Computed values

compound; symmetry; case; theory; remark; result
intermediate in the aqueous cleavage of the Si-O bond of Si(CH3)(OH)2-OSiH3 (a cluster model of a low-k organosilicate) by H3PO4; -; "3 further explicit waters, etchant at 1 mol/L, associative path; at this point: adduct"; B3LYP-D4/C-PCM; -; Si-O bond distance (bond to the leaving group) 1.735 Å
H-transfer step from adsorbed SiHOH to the Ru(10-11) surface, SiHOH* → SiOH* + H*; -; -; harmonic transition-state theory on optB88-vdW//rev-vdW-DF2; the same calculation in rev-vdW-DF2 missed its lab check on barriers; log₁₀(k_−1/s⁻¹), reverse step, per site with θ = 1 for each reacting adsorbate, T = 300 °C 5.5
substitutional Sc on the Al site at the 180° domain wall lying in the (10-10) plane of wurtzite AlN; -; IDB* zigzag wall, q = 0, 185 Å² of wall per defect, wall kept planar as it moves; HSE06 on r²SCAN+rVV10 geometries; not checked against measurements; "activation energy of the single wall step that crosses the defect, taken in the easier direction 5.831 eV; energy barrier for the domain wall to step through the defect in the harder direction 5.959 eV; highest overall energy barrier for domain-wall motion past the defect in the easier direction 6.037 eV; overall DW propagation barrier across the defect site (harder direction) 6.037 eV; activation energy for motion of an equal area of pristine domain wall 5.947 eV"
TaF5/α-quartz SiO2(0001), geminal silanol density 9.7 nm⁻²; -; molecular adsorbate, areal density 0.70 nm⁻²; RPBE-D3//r²SCAN+rVV10; "the same calculation in r2SCAN+rVV10 missed its lab check; counts from the monomer, though the vapour can be largely dimers"; ΔE_ads (negative means binding) -0.85 eV
IrF2* + H* → IrF* + HF* step on the (211) surface of Ir; -; -; r²SCAN+rVV10//rev-vdW-DF2; this method puts whole depositions too far uphill; reaction energy relative to isolated adsorbed species, without coadsorbate interactions 0.27 eV
supported Ti_5 cluster on a graphene sheet; -; lowest-energy structure found, unreacted with the surface; r²SCAN+rVV10; this method missed its lab check; "per-atom dissociation energy of the supported cluster into isolated adatoms 1.44 eV; adatom detachment energy (one atom, final state an isolated adatom) 2.03 eV; ΔE per atom relative to bulk metal 1.97 eV; average binding energy per atom of the supported cluster, free-atom reference (positive = bound) 2.91 eV; splitting energy into 3-atom + 2-atom adsorbed clusters 2.33 eV"
gaseous CoMe(CO)4; -; name: tetracarbonyl(methyl)cobalt; binary-encounter-Bethe (BEB) theory on Hartree-Fock orbitals with an ωB97M-V threshold; "not checked against measurements; its ionization threshold is unsure; Hartree-Fock's electronic state may differ from DFT's"; "total electron-impact ionization cross section at the peak 15.5 Å²; peak position of the electron-impact ionization cross section 102 eV"
Cl_O in a-InGaZnO4 (cooling rate 3 K/ps); -; O site originally coordinated by Ga (1.84 Å) and two In (2.06, 2.12 Å), EF at the CBM, referenced to ½Cl2 and ½O2; DFT-HSE06; "a learned potential made the glass; not checked against measurements; one site in one model"; defect formation energy, q = +1 2.37 eV
intermetallic YMgAg; P-62m; r2SCAN-relaxed structure; r²SCAN + Boltzmann transport with a constant mean free path; "this method missed its lab check; so anisotropic that a polycrystal's value can lie far from the mean"; "effective carrier density derived from the magnitude of the averaged Hall coefficient at 295 K 2.19 ×10²² cm⁻³; ratio of Hall mobility to mean free path (in nm) at 295 K 1.92 cm²/Vs"
dissociation of adsorbed SiH3Br into SiH2Br* and H* on Si-terminated TaSi2(10-12); -; -; harmonic transition-state theory on RPBE//rev-vdW-DF2; "it probably has a faster way to split; the reactant is unbound in this method, so this means little"; "log10(k1/s⁻¹), forward step, T = 200 °C 3.3; log10(k1/s⁻¹), forward step, T = 300 °C 4.7; log10(k1/s⁻¹), forward step, T = 400 °C 5.8"
ordered Hf0.5Zr0.5O2; Cmmm; interstitial Ta atom, μi = μi(pure element) for every species; DFT-HSE06; "a lower state may be missing; an unsure finite-size correction; a hybrid suits this metal reservoir poorly; not checked against measurements"; "defect formation energy with EF halfway between the VBM and CBM -0.81 eV; most stable charge state with the Fermi level at midgap 5 e; energy of formation for net charge +5 with the electron chemical potential at the VBM -14.11 eV"
the gas-phase dissociative electron attachment e⁻ + HfCl2(NEtMe) → HfCl2 + NEtMe⁻; -; -; r²SCAN-D4//ωB97X-D3(BJ); not checked against measurements; thermochemical threshold at 0 K 3.62 eV